ωB97M-V with measured sublimation enthalpies gives the reaction MoOCl4(g) + 1/2 (CH3)3CNH2(g) → Mo(s) + 1/2 CH3CN(g) + CO(g) + 4 HCl(g) (remark: this method missed its lab check) a heat of reaction at 298 K (ΔH) of 1.23 eV.

ωB97M-V with measured sublimation enthalpies gives the reaction Rh(MeCp)(chd)(g) + 1/2 chd(g) → Rh(s) + 5/2 C6H6(g) + 2 H2(g) (chd: 1,3-cyclohexadiene) (remark: this method missed its lab check) a heat of reaction at 298 K (ΔH) of -0.96 eV.

CCSD(T) with measured sublimation enthalpies gives the reaction 1/2 [RuCl2(CO)3]2(g) + H2(g) → Ru(s) + 3 CO(g) + 2 HCl(g) a heat of reaction at 298 K (ΔH) of 2.09 eV.